Within HSE06-D3(BJ)//r²SCAN+rVV10, the reaction O-Hf(NMe2)3* + H2O → O-Hf(NMe2)2(OH)* + HNMe2 (co-reactant's ligand exchange; following O-H* + Hf(NMe2)4 → O-Hf(NMe2)3* + HNMe2; the grafted Hf is bonded to two O and one OH of the surface) on hydroxylated m-ZrO₂(001) with 7.5 bridging OH groups per nm² (1.07 nm² cell) (remark: not checked against measurements) is found to have a pre-reaction adsorption energy, negative when bound of -0.85 eV, a reaction energy ΔE, separated reactants → separated products of -0.20 eV, an E_rxn at the most stable site found (separated products vs. separated reactants) of -0.88 eV, an E(adsorbed products) − E(separated reactants), before desorption of -0.97 eV and a desorption energy of the volatile product of 0.77 eV.

The reaction BH3(g) + H* → BH2* + H2(g) (exchange with a surface group; the two bonds swap partners) at a surface Si atom on hydrogen-passivated silicon (001) 2×1 surface at −1.5% strain parallel to the surface (2.29 nm² cell) was studied in ωB97M-V//r²SCAN+rVV10 (remark: not checked against measurements), where its pre-reaction adsorption energy, negative when bound equals -0.68 eV, its reaction energy ΔE, separated reactants → separated products equals 0.12 eV, its E(adsorbed products) − E(separated reactants), before desorption equals 0.09 eV and its desorption energy of the volatile product equals 0.03 eV.

Within rev-vdW-DF2//r²SCAN+rVV10, the reaction O-H* + GaEt3 → O-GaEt2* + C2H6 (first ligand exchange) on α-cristobalite SiO₂(101) surface with a single-silanol density of 4.9 nm⁻² (1.63 nm² cell) (remark: not checked against measurements) is found to have a pre-reaction adsorption energy, negative when bound of -0.83 eV, a reaction energy ΔE, separated reactants → separated products of -1.43 eV, an E_rxn at the most stable site found (separated products vs. separated reactants) of -1.78 eV, an E(adsorbed products) − E(separated reactants), before desorption of -1.73 eV and a desorption energy of the volatile product of 0.31 eV.

The etch step NF3(g) → F (on 2 Cu) + NF2 (on 2 Cu) (NF3 breaking its N-F bond) on Cu (110) surface, no adsorbates (1.08 nm² cell) was studied in r²SCAN+rVV10 (remark: not checked against measurements), where its binding energy of the reactant on the surface before reaction (negative if bound) equals -0.36 eV and its reaction energy from the separated reactants to the product equals -2.95 eV.